First-principles data

Ge4S2SeTe [Pm]
functional: rev-vdW-DF2
unit-cell parameter b: 3.850 Å
c-axis lattice parameter: 11.00 Å
density ρ: 4.917 g/cm³
mean nearest-neighbor separation: 2.495 Å
β angle of the conventional unit cell: 90.26 degrees
smallest first-neighbour distance of tellurium: 2.726 Å

Sc2MnS4Cl2 [I4/mmm], +1.5% shear strain between [110] and [001]
functional: r2SCAN+rVV10
magnetic moment: 0.33 Bohr magnetons per atom

ZrTiN [Pmn2$_1$]
functional: PET-OMAD-S (machine-learned potential)
min. optical phonon freq. at Γ (imag. as negative): 118.6 cm-1

Mo$_2$As$_3$ [C2/m]
functional: SevenNet-l3i5 (machine-learned potential)
enthalpy of formation: -0.30 eV per atom

ZrNb$_3$Si$_4$ [Pmm2]
functional: RPBE
remark: doubtful: it includes the strain energy of another functional's geometry
enthalpy of formation: -0.35 eV per atom

Si$_4$GeC$_3$ [Cm], under uniaxial strain of +1.5% in the [010] direction
functional: PBE
near-Fermi-level density of states (DOS, window half-width ≈ 0.2 eV): 0.110 states/eV per atom

Zr$_2$N$_2$O [P2$_1$/m]
functional: PET-MAD-S 1.6 (machine-learned potential)
average volume per atom: 12.8 Å^3/atom

GaAlAsSb [Pmm2]
functional: PBEsol
unit cell dimension a: 4.183 Å
unit-cell parameter b: 4.183 Å
c-axis lattice parameter: 5.897 Å
density ρ: 4.722 g/cm³
mean nearest-neighbor separation: 2.526 Å
smallest first-neighbour distance of antimony: 2.614 Å

InBNSb [Cm], under 1 GPa pressure
functional: PBE+D3(BJ)
unit cell dimension a: 4.430 Å
unit-cell parameter b: 5.652 Å
c-axis lattice parameter: 5.977 Å
density ρ: 6.163 g/cm³
mean nearest-neighbor separation: 1.792 Å
smallest first-neighbour distance of indium: 2.274 Å

SrCaTi2O6 [I-42m]
functional: PBEsol
unit cell dimension a: 5.413 Å
c-axis lattice parameter: 7.814 Å
density ρ: 4.634 g/cm³
mean nearest-neighbor separation: 2.059 Å

PbSiS4 [I-4, #82], at 3 gigapascals
functional: GLLB-SC
conduction-band effective mass: 0.40 m0

GeSe2 [Ibam]
functional: r2SCAN+D3(BJ)
average volume per atom: 29.1 Å^3/atom